Computed values

| Compound | Space group | Theory | Remark | Formation energy [eV per atom] |
|---|---|---|---|---|
| FeHfPd<sub>6</sub> | P4/mmm, tetragonal | r2SCAN meta-GGA | not the ground state | -0.5 |